1. Si(111), with one H on each top Si atom, band of the N-C stretch of CH3 bonded to N (mixed with the C-C stretch of CH3 bonded to C; 3 modes per cell) at the reacting site after the step Si-H* + Hf(NEtMe)4 → Si-Hf(NEtMe)3* + HNEtMe, 1.2 nm² cell: rev-vdW-DF2 (remark: the product may have lower forms) average interatomic distance in the bonds that stretch 1.459 Å
2. decomposition of adsorbed Mo(PF)F₂ to adsorbed MoF₂ and adsorbed PF on the Mo(110) surface: RPBE//rev-vdW-DF2 (remark: this method puts whole depositions too far uphill) reaction energy E_rxn, non-interacting separate adsorbates -0.28 eV
3. the fcc Rh(111) / 15 atomic planes of N-terminated rock-salt TiN(111) / fcc Rh(111) junction, listed from the bottom up, matched at 9:7:9 surface cells, strained by up to 1.2%, each crystal's close-packed rows turned from the last one's by 19° then 19°, the two leads twinned: DFT (r2SCAN) (remark: an idealized interface) interplanar separation across the lower Rh/TiN interface 1.88 Å, shortest interfacial Rh-N distance, bottom Rh to TiN 1.98 Å, shortest interfacial Rh-Ti distance, bottom Rh to TiN 2.91 Å
4. gaseous Ni(acac), name: (acetylacetonato)nickel: B2GP-PLYP-D3(BJ)//ωB97X-D3(BJ) (remark: not checked against measurements) vertical ionisation energy (VIE) 7.85 eV, adiabatic ionization potential 7.71 eV, vertical EA 0.12 eV, EA (adiabatic) 0.26 eV, vertical electron detachment energy of the anion 0.54 eV